Compound & Symmetry & Case & Functional & Remark & Result \\
\hline
gaseous Al(CH3)Br2 & - & partial pressure 10 Pa in 100 Pa of N$_2$ & unimolecular rate theory on PBE0-D3(BJ) & the same calculation in ωB97M-V missed its lab check on main-group rates & log10 of the upper-bound overall first-order rate of one-step unimolecular decomposition in s⁻¹ at 100 °C -28.4 \\
ordered AlSb$_{0.125}$As$_{0.875}$ & F-43m & Pd in an interstitial position (Pd$_\text{i}$), atomically ordered alloy & DFT (r2SCAN) & - & net atomic charge of Pd from Bader analysis, defect charge state +1 -0.80 e; net atomic charge of Pd from Bader analysis, defect charge state 0 -0.63 e \\
reaction TiBr$_4$(gas) + 8 SiH$_2$I$_2$(gas) ⟶ TiSi$_2$(solid) + 4 SiI$_4$(gas) + 2 SiBr$_2$(gas) + 8 H$_2$(gas) & - & - & RPBE//rev-vdW-DF2 & this method missed its lab check, putting depositions too far uphill & ΔE$_{rxn}$ (electronic) 3.45 eV; free energy change of the reaction at 200 °C, 1 bar of each gas 1.02 eV; free energy change of the reaction at 300 °C, 1 bar of each gas 0.58 eV; free energy change of the reaction at 400 °C, 1 bar of each gas 0.12 eV \\
baddeleyite-type hafnia & - & W–Sc complex (W$_\text{Hf}$–Sc$_\text{Hf}$), charge 0, spin 1/2, about C1 symmetry, nucleus: W with 7 O at 1.90 to 2.22 Å, part of the defect and with the most spin & DD-PBE0 on HSE06 geometries & transition-metal guests' couplings missed their lab check; the orbital term is left out, and may be large; the isotropic part lacks core polarization & axial part b of the tungsten-183 hyperfine interaction (A∥ = a$_{iso}$ + 2b) 34.8 MHz \\